First-principles data

* Al4ZnAu (I4_1/amd, tetragonal), using the NiZnAl4 cell parameters: r²SCAN density of states N(E) averaged over approximately E_F ± 0.4 eV 0.198 states/eV per atom
* PtNi3Ba8 (R-3m, rhombohedral): r2SCAN+rVV10 density of states N(E) averaged over approximately E_F ± 0.4 eV 0.637 states/eV per atom, E_mix (ref. Ba2Pt and Ba2Ni, both R-3m) 2.823 meV per atom
* Ag3SbO4 (P-43n, cubic): WC density of states N(E) averaged over approximately E_F ± 0.4 eV 0.400 states/eV per atom
* Al8Ir2RhTi (P4/mmm, tetragonal): r2SCAN+D3(BJ)-ATM density of states N(E) averaged over approximately E_F ± 0.4 eV 0.421 states/eV per atom